Calculated properties

Within DFT-r2SCAN, GeTe (space group R3m) (polar rhombohedral structure, in tension along [10-10], other stresses relaxed) is found to have a Ge-Te bond length (most elongated bond of this type) under a tensile strain of 0% of 2.817 Å, a Ge-Te bond length (most elongated bond of this type) under a tensile strain of 1% of 2.838 Å, a Ge-Te bond length (most elongated bond of this type) under a tensile strain of 1.75% of 2.863 Å and a Ge-Te bond length (most elongated bond of this type) under a tensile strain of 2.1% of 2.882 Å.